Calculated properties

tetragonal Ta$_2$Si (I4/mcm) / PBEsol on rescaled r2SCAN geometries / bulk DOS at the Fermi level: 0.499 states/(eV atom)
orthorhombic PdSi (Pnma) / PBEsol + non-self-consistent spin-orbit coupling on rescaled r2SCAN geometries / bulk DOS at the Fermi level: 0.261 states/(eV atom)